Calculated properties

Mn3Co4Ga (I4/mmm, No. 139) / DFT-PBEsol / mean spin polarisation of a current that phonons alone scatter 100 % / largest spin polarisation along any direction of a current that phonons alone scatter 100 % / size of the mean spin polarisation of a current that phonons alone scatter 100 % / phonon-limited resistivity at 300 K along the best direction 36.40 μΩ cm
monazite-type calcium selenate(021) slab (P2_1/c, No. 14) / DFT-r2SCAN / surface energy 0.45 J/m²
Ba6Ti7Ta9O42 (Cm, No. 8) / DFT-r2SCAN / volume 13.2 Å³ per atom
BaCo2Ge2 (I4/mmm) / DFT-PBEsol / net magnetic moment 0.00 μB per atom